First-principles data

phonons alone in r2SCAN, at 300 K run on BaAuSi (#187) finished: electron λ_mfp (300 K, r2SCAN) = 4.6 nm
r²SCAN run on Ag2ZrCl6 (#162) finished: ρ = 3.93 g/cm³, signed distance to the hull of all other phases (positive above) = -3 meV/atom, E_coh = 3.59 eV/atom
r²SCAN run on GaAl4GeSb4 (#82) finished: atomic volume = 28.1 Å^3/atom
r2SCAN+rVV10 run on Rb2HfBr6 (#164) finished: pressure coefficient of the mean refractive index = 49.72 10⁻³ per GPa, maximum acousto-optic figure of merit M2 for longitudinal waves = 82.4 10⁻¹⁵ s³/kg, largest Brillouin scattering figure of merit n⁷p²/ρv = 593.9 10⁻⁹ m² s/kg